Simulation summary

compound; case; functional; remark; result
a free-standing (010) film of 5 cation layers cut from polar orthorhombic (Pca21) ZrO2; polar axis c, bare; HSE06 on r2SCAN+rVV10 geometries; "not checked against measurements; it may have no barrier to the lower form; only metastable"; "surface energy σ (mean of both faces) 1.82 J/m^2; relative energy with the bulk monoclinic (P21/c) phase set to zero 671.1 meV per cation; magnitude of the vacuum-level step across the film 0.06 eV"
unsupported 6-cation-layer Hf0.5Zr0.5O2 (100) slab cleaved from the antipolar Pbca phase; 1×2 periodicity, adsorbate-free, plane-by-plane Hf/Zr alternation, hkl relative to a 10.0 × 5.2 × 5.1 Å cell; HSE06 on r2SCAN+rVV10 geometries; not checked against measurements; "surface energy σ (mean of both faces) 1.84 J/m^2; relative energy with the bulk monoclinic (P21/c) phase set to zero 563.9 meV per cation; ΔE_bulk of the parent phase relative to the m-phase (P21/c) 55.4 meV per cation; magnitude of the vacuum-level step across the film 0.00 eV"
freestanding (110)-oriented monoclinic HfO2 (P21/c) thin film with a thickness of 8 cation layers; 38 Å² surface cell, 3 O swapped for NH on each of the top and bottom faces; r2SCAN on r2SCAN+rVV10 geometries; not checked against measurements; "surface energy σ (mean of both faces, relative to the crystal and free NH3 and H2O at 0 K) 3.18 J/m^2; E_rel w.r.t. bulk monoclinic P21/c, NH3(g) and H2O(g) at 0 K 938.8 meV per cation; substitution energy relative to the clean slab, per O replaced by NH, with NH3 as reactant and H2O as by-product (negative if exothermic) 1.194 eV"